Within r2SCAN meta-GGA, AgCO3 in C2/c, no. 15 is found to have a phonon free energy at 50 K of 95 meV atom⁻¹, a phonon free energy at 100 K of 93 meV atom⁻¹, a phonon free energy at 200 K of 82 meV atom⁻¹, a phonon free energy at 298 K of 64 meV atom⁻¹, a phonon free energy at 600 K of -22 meV atom⁻¹ and a phonon free energy at 1000 K of -185 meV atom⁻¹. Within r2SCAN meta-GGA, BaY2MgO5 in Immm is found to have a phonon free energy at 50 K of 56 meV atom⁻¹, a phonon free energy at 100 K of 54 meV atom⁻¹, a phonon free energy at 200 K of 43 meV atom⁻¹, a phonon free energy at 298 K of 24 meV atom⁻¹, a phonon free energy at 600 K of -73 meV atom⁻¹ and a phonon free energy at 1000 K of -259 meV atom⁻¹. Within r2SCAN meta-GGA, B-type scandia in C2/m, no. 12 is found to have a phonon free energy at 50 K of 69 meV atom⁻¹, a phonon free energy at 100 K of 68 meV atom⁻¹, a phonon free energy at 200 K of 61 meV atom⁻¹, a phonon free energy at 298 K of 48 meV atom⁻¹, a phonon free energy at 600 K of -30 meV atom⁻¹ and a phonon free energy at 1000 K of -188 meV atom⁻¹. MgAs2Se4 in R-3m was studied in r2SCAN+rVV10, where its phonon free energy at 50 K equals 25 meV atom⁻¹, its phonon free energy at 100 K equals 19 meV atom⁻¹, its phonon free energy at 200 K equals -4 meV atom⁻¹, its phonon free energy at 298 K equals -39 meV atom⁻¹, its phonon free energy at 600 K equals -189 meV atom⁻¹ and its phonon free energy at 1000 K equals -447 meV atom⁻¹. Within r2SCAN meta-GGA, CaO12S3Zr in R3c, no. 161 is found to have a phonon free energy at 50 K of 93 meV atom⁻¹, a phonon free energy at 100 K of 91 meV atom⁻¹, a phonon free energy at 200 K of 80 meV atom⁻¹, a phonon free energy at 298 K of 63 meV atom⁻¹, a phonon free energy at 600 K of -19 meV atom⁻¹ and a phonon free energy at 1000 K of -179 meV atom⁻¹. Within r2SCAN+rVV10, Ba3Cl10Pb2 in R-3m, no. 166 is found to have a phonon free energy at 50 K of 21 meV atom⁻¹, a phonon free energy at 100 K of 14 meV atom⁻¹, a phonon free energy at 200 K of -13 meV atom⁻¹, a phonon free energy at 298 K of -51 meV atom⁻¹, a phonon free energy at 600 K of -213 meV atom⁻¹ and a phonon free energy at 1000 K of -488 meV atom⁻¹. AgCuPdF6 in P42nm was studied in r2SCAN meta-GGA, where its phonon free energy at 50 K equals 41 meV atom⁻¹, its phonon free energy at 100 K equals 38 meV atom⁻¹, its phonon free energy at 200 K equals 23 meV atom⁻¹, its phonon free energy at 298 K equals -2 meV atom⁻¹, its phonon free energy at 600 K equals -120 meV atom⁻¹ and its phonon free energy at 1000 K equals -334 meV atom⁻¹. MnAuSn in F-43m was studied in r2SCAN meta-GGA, where its phonon free energy at 50 K equals 22 meV atom⁻¹, its phonon free energy at 100 K equals 16 meV atom⁻¹, its phonon free energy at 200 K equals -10 meV atom⁻¹, its phonon free energy at 298 K equals -46 meV atom⁻¹, its phonon free energy at 600 K equals -204 meV atom⁻¹ and its phonon free energy at 1000 K equals -473 meV atom⁻¹.